DFT results

BaFeRuO6 (space group P312) by r²SCAN+U → ruthenium electric field gradient (Vzz) -23.7 ×10²¹ V/m², asymmetry parameter η of the Ru EFG tensor 0.00, Ru quadrupolar coupling magnitude 264 MHz, position of the highest-frequency peak in the ruthenium NQR spectrum 79.2 MHz, oxygen electric field gradient (Vzz) 7.44 ×10²¹ V/m², asymmetry parameter η of the O EFG tensor 0.52